Computed values

Crystal	Symmetry	Case	Theory	Remark	Transition level above the valence band top at +2% biaxial strain in the (001) plane in the most favourable orientation (+1/0) [eV]
C (carbon)	Fd-3m	substitutional ruthenium, in its lowest form at each charge	HSE06 hybrid DFT	a charge isn't stable at this strain	-0.091